According to DFT-r2SCAN, Ba2MgSeO6 (Fm-3m) (-1.2% biaxial strain in the (001) plane) has a volume of 12.5 Å^3/atom.

At the DFT-HSE06 level, Ba2AgAu4Sb3 (P-4m2) (uniaxially strained by +2.25% along [110]) shows a computed band gap of 0.00 eV.

At the SCAN+rVV10 level, Hf6Bi2P (P-62m) (fixed Ti6Bi2P cell) shows a density of states within about 0.2 eV of the Fermi energy of 0.569 states/eV per atom.

At the DFT-r2SCAN level, Ba3SrNb2O9 (P-3m1) ([0001]–[11-20] shear strain: +4.5%) shows a strain-induced change in total energy of 6.045 meV atom⁻¹ and a tangential stress of 2.746 GPa.

At the DFT-PBEsol level, CuAl2O4 (Fd-3m) (+0.5% uniaxial strain along [111]) shows a net magnetization of 0.14 μB/atom.

According to MS0, MoNi3 (Pmmn) (+2.4% biaxial strain parallel to (001), zero out-of-plane strain) has a computed band gap of 0.00 eV.

According to DFT-PBEsol, In2GaBP4 (I-42m) has a volume of 19.9 Å^3/atom.

According to EAM (force field), Co2Pt2NiAl (C2/m) (remark: without LO-TO splitting) has a highest phonon wavenumber at q = 0 (without LO–TO splitting) of 307 cm⁻¹.

According to PET-OMAD-S (machine-learned potential), MgLi8 (I4/mmm) (remark: doubtful: it relaxed to a cell whose proportions differ from the given one's by over 8%) has a volume of 20.1 Å^3/atom.

According to DFT-HSE06, ScV2B6 (P6/mmm) has an elastic stiffness constant C33 of 472.1 GPa, an elastic stiffness constant C44 of 259.4 GPa, a VRH Poisson's ratio of 0.130, an isotropic aggregate VP of 11.46 km s⁻¹, a polycrystalline transverse sound velocity of 7.471 km s⁻¹ and a Debye temperature from elastic constants of 1206 K.

At the DFT-r2SCAN level, SrV2MoO8 (C2/m) ((010) plane strained biaxially by -0.75%) shows a volume of 14.9 Å^3/atom.

At the DFT-PBEsol level, La2Y2In2O (I4/mmm) (remark: doubtful: the average over energy may be far from the value at the Fermi level itself, and can even change the other way) shows a density of states within about 0.2 eV of the Fermi energy of 0.695 states/eV per atom.